Computed values

| crystal | symmetry | case | method | remark | result |
|---|---|---|---|---|---|
| FeSbS | P21/c | - | DFT (PBE) | doubtful: it includes the strain energy of another functional's geometry | formation energy -0.35 eV/atom |
| Sb$_{2}$Te$_{3}$ (diantimony tritelluride) | R$\bar{3}$m, #166 | two-dimensional (2D) nanosheet, layer count 2 | PBE+D3(BJ) | - | cleavage energy 0.48 J m-2 |